When Pt hopping along O-Si⁴⁺-O at a Si(001)/SiO2 interface, model A (around 15: Si-O-Si 140° and 139°) is calculated with hybrid DFT (HSE06), the E_form vs. the atom in crystalline Si is 2.88 eV and the energy barrier for the hop is 1.89 eV. We ran r2SCAN (VASP, relaxed, spin orbit: False) on substitutional In on Si site 2 of plane 2, with 4 Si nearest neighbors, in sample 10 of an amorphous Ti0.50Si0.50 contact to Si and found that its segregation energy with respect to a bulk site is -0.808 eV, its electron injection barrier shift is 0.263 eV and its volume increase due to the dopant is 6.29 Å³. We ran PET-MAD (a learned potential) on P hopping along Si¹⁺-O-Si²⁺ at a rough Si(001)/SiO2 interface (across 19: Si-O-Si 146°) at +6.0% strain and found that its energy difference for the hop (final minus initial) is 0.782 eV and its energy barrier for the hop is 0.926 eV. When the Ru (10-14) grain boundary is calculated with LDA (SIESTA, unrelaxed, basis: double-ζ polarised, mesh ang: 28, transmission mesh ang: 130), the area-specific resistance is 0.5693 fΩ m². When Se hopping along O-Si⁴⁺-O in amorphous SiO2, model B (around 16: Si-O-Si 124° and 129°) at -2.1% strain is calculated with PET-MAD (a learned potential), the energy difference for the hop (final minus initial) is -0.484 eV and the energy barrier for the hop is 0 eV. When a substitutional selenium dopant at the amorphous-Ti0.50Si0.50-on-Si contact (wide sample 4, atomic layer 1, Si site 3, neighbouring atoms: 3 Ti and 3 Si) is calculated with HSE06 with spin–orbit coupling, the segregation energy with respect to a bulk site is -1.75 eV and the electron injection barrier shift is -0.0219 eV. When oxygen adsorbed on Ir(111) strained by +4.5% is calculated with the mean of r2SCAN and BEEF-vdW, the E_ads(O) at 1/4 ML is -2.06 eV, the work function change at 1/4 ML is -0.026 eV, the wavenumber of the perpendicular mode of adsorbed O at 1/4 ML is 397 cm-1 and the ΔE_swap of the top two layers with O adsorbed is 0.00 eV atom⁻¹. When O_ads on Rh/Ru(0001) capped with one monolayer of Ag (strain = +2%) is calculated with PET-MAD (a learned potential), the E_ads(O) at 1/4 ML is -1.13 eV, the differential Ead of O (θ from 1/4 to 1/2 ML) is 0.194 eV, the differential adsorption energy of oxygen on going from 1/2 to 1 monolayer is 1.36 eV and the wavenumber of the perpendicular mode of adsorbed O at 1/4 ML is 421 cm-1. We ran r2SCAN (VASP, relaxed, force limit: 0.01, spin orbit: False) on Sb for Ge in the film (site 4, with 1 Ti, 3 Ge and 1 Si as neighbours) at a contact of amorphous Ti0.50(Si,Ge)0.50 on Si0.5Ge0.5, wide sample 8 and found that its segregation energy with respect to a bulk site is -1.43 eV, its electron injection barrier shift is -0.0443 eV and its volume increase due to the dopant is 8.75 Å³. When the GeH(NH2) + H3C–SiH3 insertion reaction is calculated with CCSD(T) at the basis limit, the energy of the insertion transition state relative to the free reactants is 141.34 kJ mol⁻¹, the overall reaction energy is -69.81 kJ mol⁻¹ and the singlet-to-triplet excitation energy of the inserting species is 192.41 kJ mol⁻¹. We ran PET-MAD (a learned potential) on a Σ11(113) GB in Cu with two C interstitials (sites 1 and 3) in a 2× supercell and found that its grain boundary segregation energy per defect is -0.657 eV, its grain-boundary energy γGB is -0.647 J/m2 and its excess volume per unit grain boundary area is 0.781 Å. We ran PET-MAD (a learned potential, unrelaxed) on the a-Ti0.33(Si,Ge)0.67/Si0.5Ge0.5 interface with Ga replacing Ge at site 1 of the amorphous film (1 Ti and 4 Ge neighbours, sample 2) and found that its segregation energy with respect to a bulk site is -0.177 eV. We ran PET-MAD (a learned potential) on O2 on a monolayer of Au on Ta(110) at +6.5% strain, bare and found that its O2 dissociation barrier is 0.00 eV and its dissociative ΔE_ads of O2 is -2.31 eV. We ran PET-MAD (a learned potential, unrelaxed) on Se for Ge in the film (site 2, with 5 Ti, 1 Ge and 1 Si as neighbours) at a contact of amorphous Ti0.50(Si,Ge)0.50 on Si0.5Ge0.5, sample 10 and found that its segregation energy with respect to a bulk site is -2.06 eV. When C migration along O-Si⁴⁺-O at the Si(001)/SiO2 interface under -5.0% strain (model A, around site 18, Si-O-Si angles 144° and 154°) is calculated with PET-MAD (a learned potential), the E_form vs. the atom in crystalline Si is 3.59 eV and the energy difference for the hop (final minus initial) is 0.402 eV. When the B_Si point defect with 7 Ti, 1 Ge and 1 Si neighbours in amorphous Ti0.50(Si,Ge)0.50 at its contact with the Si0.5Ge0.5 substrate (site 8 of sample 17) is calculated with PET-MAD (a learned potential, unrelaxed), the segregation energy with respect to a bulk site is -0.138 eV.